Simulation summary

## hexagonal tricobalt nitride
MS1 results
density of electronic states g(E) within roughly 0.4 eV on either side of the Fermi level: 0.676 states/eV per atom
spin polarization near the Fermi level: -24.41 %
maximum spin magnetic moment on a single atom: 1.130 μB

## Sc2RuPd (space group P4/mmm), (110) surface, 4.6 Å film
HSE results
density of electronic states g(E) within roughly 0.2 eV on either side of the Fermi level: 0.410 states/eV per atom